{"compound": "Rh3Ir4", "space_group": "I4/mmm", "method": "r²SCAN", "unscreened plasma energy of the conduction electrons [eV]": 8.77, "smallest principal Drude plasma energy ħω_p [eV]": 7.84, "negative of the ratio of the real to the imaginary part of the permittivity at 633 nm": 0.79, "α_s (opaque sample) [%]": 18, "luminous transmittance T_lum for a 10 nm thin film [%]": 9, "hyperbolic bandwidth [eV]": 0.00}